Calculated properties

compound & space group & system & method & remark & result \\
\hline
ZrSSe & P3m1 & - & PET-OMAD-S+D3(BJ) (machine-learned potential) & - & volume 21 Å³ per atom \\
La2Ti2O7 & Cmc21 & Nb substituting for Ti (site 2 of 2), 1 in 8 & PBEsol & doubtful: the moment doesn't fit the electron count, so bands are partly filled on this k-mesh & net spin moment of the cell 0.517 μB; largest spin moment on one atom 0.066 μB \\